wolframite-type GaTaO4 in P2/c | r2SCAN+U | κ_L along a at 300 K (BTE, r2SCAN+U): 9.91 W/m·K | b-axis lattice thermal conductivity κ_l at T = 300 K from Boltzmann transport theory at the r²SCAN+U level: 6.91 W/m·K | lattice thermal conductivity along the c axis at 300 K (BTE, r2SCAN+U): 11.87 W/m·K | phonon thermal conductivity κ_ph in the direction where it is highest, from the Boltzmann equation with r2SCAN+U at 300 K: 11.91 W/m·K | mean free path at which the normalized cumulative κ_ph reaches 0.5 at 300 K in r²SCAN+U BTE calculations: 38.6 nm | κ_l,avg (300 K, isotopically pure, BTE, r²SCAN+U): 9.59 W/m·K
SrCuO2 in Cmcm | r2SCAN+U (remark: without scattering by spins) | κ_L along a at 300 K (BTE, r2SCAN+U): 5.24 W/m·K | b-axis lattice thermal conductivity κ_l at T = 300 K from Boltzmann transport theory at the r²SCAN+U level: 6.38 W/m·K | lattice thermal conductivity along the c axis at 300 K (BTE, r2SCAN+U): 11.25 W/m·K | phonon thermal conductivity κ_ph in the direction where it is highest, from the Boltzmann equation with r2SCAN+U at 300 K: 11.25 W/m·K | κ_l,avg (300 K, isotopically pure, BTE, r²SCAN+U): 7.65 W/m·K